{"compound": "TiPt2Cu", "space_group": "P4/mmm", "system": "(110) surface, 6.8 Å film", "method": "hybrid DFT (HSE06)", "work function φ [eV]": 4.9}
{"compound": "Cu₂Al₃(112̄0) surface", "space_group": "P3̄m1", "system": "film 4.1 angstroms in thickness", "method": "r2SCAN+D4", "remark": "doubtful", "work function φ [eV]": 4.5}